Simulation summary

[r²SCAN] AgPd₄Se₈ [F-43m, cubic]: mean Bader basin volume (Ag) = 23.5 Å³, mean Bader basin volume (Pd) = 15.8 Å³, mean Bader basin volume (Se) = 26.6 Å³
[r2SCAN+rVV10] Y₆SnTe₂Se₃ [C2/m, monoclinic]: mean Bader basin volume (Y) = 16.7 Å³, mean Bader basin volume (Sn) = 40.3 Å³, mean Bader basin volume (Te) = 39.6 Å³, mean Bader basin volume (Se) = 32.5 Å³
[r²SCAN] Sr₂Ga₃Ge [Pmm2, orthorhombic]: mean Bader basin volume (Sr) = 20.6 Å³, mean Bader basin volume (Ga) = 26.5 Å³, mean Bader basin volume (Ge) = 30.6 Å³
[r²SCAN] Hf₃NiIr₂GaAl₂ [Amm2, orthorhombic]: mean Bader basin volume (Hf) = 13.2 Å³, mean Bader basin volume (Ni) = 21.3 Å³, mean Bader basin volume (Ir) = 26.5 Å³, mean Bader basin volume (Ga) = 15.8 Å³, mean Bader basin volume (Al) = 8.8 Å³
[r²SCAN] Sr₃Rh₃Ga₈ [Immm, orthorhombic]: mean Bader basin volume (Sr) = 18.2 Å³, mean Bader basin volume (Rh) = 21.3 Å³, mean Bader basin volume (Ga) = 20.0 Å³
[r²SCAN] LaInO₃ [Imma, orthorhombic]: mean Bader basin volume (La) = 18.9 Å³, mean Bader basin volume (In) = 11.2 Å³, mean Bader basin volume (O) = 13.5 Å³
[r²SCAN] Tl₂UO₂(PO₄)₂ [P-1, triclinic]: mean Bader basin volume (Tl) = 22.6 Å³, mean Bader basin volume (U) = 14.8 Å³, mean Bader basin volume (P) = 2.8 Å³, mean Bader basin volume (O) = 15.2 Å³
[r²SCAN] Sc₃O₃(AsO₄) [R3m, rhombohedral]: mean Bader basin volume (Sc) = 9.3 Å³, mean Bader basin volume (As) = 7.3 Å³, mean Bader basin volume (O) = 16.3 Å³
[r²SCAN] Y₃CrGa₃Ge₂ [P-62m, hexagonal]: mean Bader basin volume (Y) = 16.1 Å³, mean Bader basin volume (Cr) = 16.2 Å³, mean Bader basin volume (Ga) = 20.8 Å³, mean Bader basin volume (Ge) = 26.3 Å³
[r2SCAN+U] K₄PbNp₃O₁₂ [Im-3m, cubic]: mean Bader basin volume (K) = 19.0 Å³, mean Bader basin volume (Pb) = 19.8 Å³, mean Bader basin volume (Np) = 14.1 Å³, mean Bader basin volume (O) = 15.5 Å³
[r²SCAN] Sc₂CrRe₃ [R-3m, rhombohedral]: mean Bader basin volume (Sc) = 10.7 Å³, mean Bader basin volume (Cr) = 13.3 Å³, mean Bader basin volume (Re) = 22.0 Å³
[r²SCAN] NbFeRuGa [F-43m]: mean Bader basin volume (Nb) = 12.7 Å³, mean Bader basin volume (Fe) = 12.7 Å³, mean Bader basin volume (Ru) = 17.4 Å³, mean Bader basin volume (Ga) = 12.4 Å³